DFT results

When CdGeN$_2$ (cadmium germanium nitride) (I$\bar{4}$2d) is calculated with RS-DDH, the theoretical band gap E$_g$ is 1.98 eV.
We ran GW (G0W0@r²SCAN) on ordered Sn$_{0.5}$Ge$_{0.5}$Se$_2$ (P222$_1$) (2 + 2 superlattice) and found that its theoretical band gap E$_g$ is 2.68 eV.
When NbMo$_2$ (P$\bar{3}$m1) is calculated with hybrid DFT (HSE06), the theoretical band gap E$_g$ is 0.00 eV.
When Pd$_2$CuNiIn$_4$Bi$_2$ (P3m1) (1 + 1 superlattice) is calculated with hybrid DFT (HSE06), the theoretical band gap E$_g$ is 0.00 eV.